{"compound": "Y2Zn", "space_group": "#139", "method": "DFT-r2SCAN", "cell volume per atom [Å3/atom]": 26.3}
{"compound": "CsBa2Al2F11", "space_group": "#139", "method": "DFT-r2SCAN", "cell volume per atom [Å3/atom]": 16.3}
{"compound": "Nb2Co3Ge", "space_group": "#194", "method": "DFT-r2SCAN", "cell volume per atom [Å3/atom]": 13.7}
{"compound": "Ti3AlC", "space_group": "Cmcm", "method": "DFT-r2SCAN", "cell volume per atom [Å3/atom]": 14.3}
{"compound": "Sr2AgCuSe2F2", "space_group": "#115", "method": "DFT-r2SCAN", "cell volume per atom [Å3/atom]": 19.2}
{"compound": "PbNiTeO6", "space_group": "P-31c", "method": "r²SCAN+U", "cell volume per atom [Å3/atom]": 11.9}
{"compound": "CaIn6Bi", "space_group": "#65", "method": "DFT-r2SCAN", "cell volume per atom [Å3/atom]": 27.6}
{"compound": "Rb2NiRhF6", "space_group": "#139", "method": "r²SCAN+U", "cell volume per atom [Å3/atom]": 14.5}